Task: estimate the r²SCAN+rVV10 result for the reaction Zr-O + H2O → Zr-OH + H-O of one molecule with one Zr-O bond in glassy ZrSiO₄ (for cleavage of one 2.07 Å bond selected for a low transition-state energy, where the attacked Zr has 5 O neighbors and the departing O has 3 Zr neighbors, with angles of 99° and 155° to the bond at that O) (remark: a learned potential made the glass; other bonds change too; the attacked bond doesn't fully break).
Answer: ΔE_ZPE at the TS (vs. free gas + empty glass) 0.00 eV and ZPE(products) − ZPE(free reactant molecule) − ZPE(empty glass) 0.12 eV